Calculated properties

| formula | symmetry | case | method | result | experiment |
|---|---|---|---|---|---|
| cubic Zr<sub>3</sub>Ni<sub>3</sub>Sb<sub>4</sub> | I-43d, cubic | - | phonons at Γ and the response to a field (r2SCAN) | static permittivity entered in the AMSET transport calculation 45.9; effective polar-mode energy E<sub>po</sub> 23 meV | - |
| marcasite-type iron diphosphide | - | - | DD-r2SCANH | DD-r²SCANH direct–fundamental gap difference E<sub>g</sub>,dir − E<sub>g</sub> 0.26 eV | - |
| LaRhPdGe2 | P4/nmm | - | isotropic Eliashberg theory in PBEsol | superconducting transition temperature from isotropic Eliashberg theory 3.3 K | - |
| rhombohedral BiSbTeSe<sub>2</sub> | R3m, rhombohedral | - | derived from perturbation theory for the dielectric response (r2SCAN) | largest principal refractive index 4.96; average Bi BEC 4.77 e | - |
| CuGa3P2Se2 | Fmm2 | (100) surface | r2SCAN+rVV10 | surface energy σ 0.77 J m-2 | - |
| KNbO(P2O7) | P21/c | - | r2SCAN | static dielectric constant 8.2 | - |
| orthorhombic Ag<sub>2</sub>GeSeS<sub>2</sub> | Cmc2<sub>1</sub>, orthorhombic | - | ensemble Monte Carlo (on r2SCAN's valleys corrected by HSE06) | average electron velocity over the first 50 nm at 100 kV/cm 2.82 10⁷ cm/s; electron drift velocity v<sub>d</sub> at E = 100 kV/cm 0.68 10⁷ cm/s | - |
| Sm-type yttrium | R-3m, rhombohedral | - | rev-vdW-DF2 | theoretical band gap 0.00 eV | Y (phase not stated): band gap 0 eV (metallic, no gap) |
| orthorhombic ScTe<sub>5</sub> | Cmcm, orthorhombic | - | r2SCAN+rVV10 | K<sub>0</sub> 24 GPa | - |
| LiNb2O5 | Cmcm | - | r2SCAN | phonon mean free path at which the normalized cumulative κ<sub>L</sub> reaches 0.5 (BTE with r2SCAN, T = 300 K) 41.6 nm; r2SCAN BTE 4ph share of heat-carrying phonon scattering at T = 300 K 8.6 % | - |
| tetragonal SrIrIn<sub>5</sub> | P4/mmm, tetragonal | - | r2SCAN | atomic volume 24.5 Å3/atom | - |
| tetragonal In<sub>2</sub>GeTe | I-42d, tetragonal | - | HSE06 | N<sub>v</sub>*K* (electrons, HSE06) 0.8; HSE06 electron effective mass along the lightest direction 0.03 m_e; effective mass m* of electrons along the axis of largest mass from the HSE06 hybrid functional 0.03 m_e; minimum vertical separation between the two lowest conduction bands near the CBM (HSE06) 1.31 eV; assured HSE06 conduction-band complexity factor 0.8; assured DOS mass m<sub>d</sub>* for electrons from HSE06 0.02 m_e | - |